C16H9NO6 (Pc)
functional: r²SCAN+rVV10
formation energy: -0.23 eV per atom

Ru5ScV4 (P4/mmm)
functional: r2SCAN
formation energy: -0.39 eV per atom